Simulation summary

Task: estimate the HSE result for a boron interstitial (B_i) in 4H-carborundum (4H polytype, charge 0, spin 1/2, about Cs symmetry, nucleus: C with 4 Si at 1.84 to 1.91 Å, 2.63 Å from the atom with the most spin, mean of 2 alike) (remark: this charge is never the stable one).
Answer: principal ¹³C hyperfine coupling constant of smallest magnitude 17.3 MHz, ¹³C hyperfine tensor eigenvalue with the second-largest absolute value 17.4 MHz, ¹³C hyperfine principal value A_zz (largest in magnitude) 25.8 MHz and core-polarization contribution to the ¹³C isotropic hyperfine coupling constant -2.17 MHz